DFT results

Task: estimate the rev-vdW-DF2 result for the reaction Ru(EtCp)* → Ru* + (EtCp)* on Ru(0001) (remark: this method missed its lab check; DFT didn't follow the whole path).
Answer: activation barrier from the adsorbed reactant 0.96 eV

Q: What does optB88-vdW//rev-vdW-DF2 give for the decomposition of surface-bound CH3NH to surface-bound CH3N and hydrogen adatom on Mo(110) (remark: the same calculation in rev-vdW-DF2 missed its lab check)?
A: The activation barrier from the adsorbed reactant is 0.44 eV.